Formula; Space group; Case; Functional; Calculated VBM–CBM gap [eV]
Si2CO6; C2; at 2.5 GPa; PBEsol; 6.26